Relaxed structures from a DFT study of a free-standing 1.13 nm thick (101) film of W2N (I41/amd); 18 atomic layers, both faces W-terminated and cut 0.94 Å above the next N/W layer

They can include metastable forms, forms that only their symmetry keeps from distorting, and reference structures, such as a clean host or a free molecule. Many lattices were held, and may come from another functional.

A film (6 N and 12 W atoms), relaxed in PBEsol:
18
Lattice="4.2964 0 0 2.1482 4.4786 0 0 0 25.5" pbc="T T F"
W 4.296 2.359 7.857
N 4.296 4.269 8.417
W 2.148 3.883 8.541
N 4.296 1.28 9.504
W 2.148 1.467 9.537
W 4.296 3.165 10.434
W 4.296 0.186 11.302
W 2.148 1.922 12.22
N 4.296 2.058 12.267
N 2.148 3.787 13.233
W 4.296 3.924 13.28
W 4.296 1.181 14.198
W 2.148 2.681 15.066
N 4.296 0.087 15.996
W 4.296 4.379 15.963
W 4.296 1.963 16.959
N 2.148 1.577 17.083
W 2.148 3.486 17.643

A film (6 N and 12 W atoms), relaxed in r2SCAN:
18
Lattice="4.2964 0 0 2.1482 4.4786 0 0 0 25.5" pbc="T T F"
W 4.296 2.385 7.825
N 4.296 4.317 8.399
W 2.148 3.895 8.482
N 4.296 1.295 9.472
W 2.148 1.514 9.539
W 4.296 3.197 10.402
W 4.296 0.186 11.273
W 2.148 1.913 12.215
N 4.296 2.058 12.268
N 2.148 3.788 13.232
W 4.296 3.932 13.285
W 4.296 1.181 14.227
W 2.148 2.649 15.098
N 4.296 0.072 16.028
W 4.296 4.331 15.961
W 4.296 1.951 17.018
N 2.148 1.529 17.101
W 2.148 3.461 17.675

A film (6 N and 12 W atoms, net moment 1.2 μB), relaxed in r2SCAN:
18
Lattice="4.2964 0 0 2.1482 4.4786 0 0 0 25.5" pbc="T T F"
W 4.296 2.381 7.806
N 4.296 4.303 8.384
W 2.148 3.896 8.496
N 4.296 1.305 9.476
W 2.148 1.505 9.53
W 4.296 3.197 10.427
W 4.296 0.185 11.276
W 2.148 1.914 12.204
N 4.296 2.063 12.265
N 2.148 3.783 13.235
W 4.296 3.932 13.296
W 4.296 1.182 14.224
W 2.148 2.649 15.073
N 4.296 0.062 16.024
W 4.296 4.341 15.97
W 4.296 1.95 17.004
N 2.148 1.542 17.116
W 2.148 3.464 17.694
